Simulation summary

Task: estimate the rev-vdW-DF2 result for Al(CH3CH(CH2)CH3)2(dmap) adsorbed on Al-terminated NiAl(100) (dmap: 1-dimethylamino-2-propoxide).
Answer: ΔE_ZPE upon adsorption -0.05 eV, net atoms-in-molecules (AIM) charge of the adsorbate -0.72 e, adsorption-induced work function shift Δφ for a surface area of 1.49 nm² per adsorbate -0.72 eV and highest harmonic vibrational frequency of the adsorbate 3032 cm-1